Computed values

## h-BN [P63/mmc], vacancy of B, at the measured lattice, charge 0, spin 1/2, about C2v symmetry
hybrid DFT (HSE06) results
remark: may be spin-contaminated
spin population summed over all B atoms: 0.02 electrons
spin population summed over all N atoms: 0.98 electrons

## α-quartz SiO2, B(Si)-Hf(Si) associate, q = 0, S = 1/2, approximately C1 symmetry
PBEsol on HSE06 geometries results
spin population summed over all B atoms: -0.01 electrons
spin population summed over all Hf atoms: 0.01 electrons
spin population summed over all O atoms: 1.00 electrons
spin population summed over all Si atoms: 0.00 electrons